Calculated properties

At the r2SCAN meta-GGA level, tetragonal NaPtGe₂As (I4mm) shows a volumetric mass density of 7.27 g/cc, a formation energy with respect to competing phases of 94 meV atom⁻¹, an energy of cohesion of 3.80 eV atom⁻¹ and a density of states at the Fermi level of 0.30 per eV per atom.

At the isotropic Eliashberg theory in r2SCAN level, tetragonal Sc₃MgRu₂ (P4/mmm) shows a T_c from the isotropic Eliashberg equations using r2SCAN with any SOC correction applied of 0.0 K.

At the PBE0 level, monoclinic HfSnO₄ (P2/c) shows a mean atomic volume of 12.1 Å3/atom.

At the r2SCAN+rVV10 level, monoclinic barium selenite (P2₁/m) shows a rigidity modulus of 29 GPa and a Young's modulus E of 74 GPa.